Calculated properties

Within PET-OMat-S (machine-learned potential), Cu3AsSe4 (space group P-43m) is found to have a longitudinal wave speed c_L in a polycrystal of 3.978 km/s, a polycrystalline transverse sound velocity of 1.748 km/s and a Debye temperature Θ_D from the average sound velocity of 209.4 K. In experiments on Cu3AsSe4 (I-42m), the longitudinal speed of sound is 3.5 km/s (298 K, ultrasound) and the transverse speed of sound is 2.1 km/s (298 K, ultrasound). In experiments on Cu3AsSe4 (sphalerite, F-43m), the Debye temperature is 169 K.

TiPdGe (space group F-43m) was studied in PET-OMat-S (machine-learned potential), where its longitudinal wave speed c_L in a polycrystal equals 5.414 km/s, its polycrystalline transverse sound velocity equals 2.788 km/s and its Debye temperature Θ_D from the average sound velocity equals 357.1 K.

Within PBEsol, BaAlGaO4 (space group Cc, #9) is found to have a longitudinal wave speed c_L in a polycrystal of 5.334 km/s, a polycrystalline transverse sound velocity of 2.816 km/s and a Debye temperature Θ_D from the average sound velocity of 378.9 K.

In2GaAlSb3As (space group P1) was studied in PET-OMat-S+D3(BJ) (machine-learned potential), where its longitudinal wave speed c_L in a polycrystal equals 3.955 km/s, its polycrystalline transverse sound velocity equals 2.159 km/s and its Debye temperature Θ_D from the average sound velocity equals 230.4 K.